Calculated properties

We ran HSE06 hybrid DFT on CuInGeSe4 (I-4, #82) and found that its a-axis lattice thermal conductivity at 300 K (BTE, HSE06) is 4.13 W m-1 K-1, its lattice thermal conductivity along the b axis at 300 K from the Boltzmann transport equation with HSE06 is 4.13 W m-1 K-1, its c-axis κ_l at T = 300 K obtained by solving the BTE at the HSE06 level is 6.61 W m-1 K-1, its cutoff MFP giving half of the total lattice thermal conductivity at 300 K by the BTE with the HSE06 hybrid functional is 96.3 nm, its orientation-averaged phonon thermal conductivity at 300 K excluding phonon-isotope scattering (BTE with the HSE06 hybrid functional) is 5.02 W m-1 K-1 and its four-phonon scattering rate normalized to the total rate for heat-carrying phonons at 300 K (BTE at the HSE06 level) is 15.6 %.

When K2BeSnTe4 (I-42m, #121) is calculated with PBE0, the cell volume per atom is 33 Å^3/atom.

We ran r2SCAN meta-GGA on the (20-1) surface of In2ZrSe3 (P21/m) and found that its surface energy per unit area is 0.1 J/m².

We ran r2SCAN meta-GGA on copper thiochromite (CuCr2S4) (Fd-3m, #227) and found that its enthalpy of formation is -0.9 eV per atom.